| Compound | Symmetry | Case | Method | Result |
|---|---|---|---|---|
| C4H12CuN10O8 | P21/c | - | r2SCAN+rVV10 | mean Bader charge (Cu) 1.13 e; mean Bader charge (C) 1.13 e; mean Bader charge (O) -0.56 e; mean Bader charge (N) -0.67 e; mean Bader charge (H) 0.46 e |
| EuAtCl | Pnma, No. 62 | 151Eu Mössbauer effect | r2SCAN+rVV10 | isomer shift against EuF3 (Eu) -14.5 mm/s; quadrupole coupling (Eu) 4.01 mm/s; field gradient Vzz (Eu) 3.19 ×10²¹ V/m²; field gradient's asymmetry (Eu) 0.52 |
| Bi₂CoAlO₆ | R3, No. 146 | - | r2SCAN+U | distance to the next valence band 0.20 eV |
| Ti₃NbGa₂C₂ | P3m1, No. 156 | - | r²SCAN | states at the Fermi level 0.35 per eV per atom |